Simulation summary

Co₄Ga₃Sn (space group P4/mmm) (-1.5% axial strain in the [100] direction) was studied in PBEsol, where its volume equals 12.2 Å³/atom.
Within r2SCAN, MgLa₂TaO₆ (space group R3̄) is found to have a lattice constant a of 5.760 Å, a lattice constant c of 13.25 Å, a density of 7.579 g/cm³, a mean distance to the nearest neighbour of 2.113 Å, a shortest distance from La to its first shell of neighbours of 2.425 Å and a longest distance from La to its first shell of neighbours of 2.425 Å.
SrNiPdSi (space group P6₃mc) was studied in HSE06, where its density of states within about 0.2 eV of the Fermi level equals 0.452 states/eV per atom.
Within HSE06, Gd₃Si₇ (space group Cmmm) is found to have an energy of formation of -0.35 eV/atom.
Rb2KAu3Sb2 (space group R-3m) was studied in r2SCAN, where its mean electron mass equals 0.36 m_e.
Within SCAN, KBrF₂ (space group R3̄m) is found to have a mean electron mass of 1.06 m_e.
Within GW (G₀W₀@HSE06), Cs₂PtC₆N₆ (space group P3̄1m) is found to have a calculated band gap of 9.80 eV.
Within r2SCAN+rVV10, ordered Mg₀.₅Cd₀.₅Cl (space group C2/m) is found to have a shear modulus (Hill average) of 8.55 GPa, a Young's modulus (Hill average) of 22.16 GPa, an energy relative to the R-3m structure of -16.94 meV/atom and a Poisson's ratio (Hill average) of 0.296.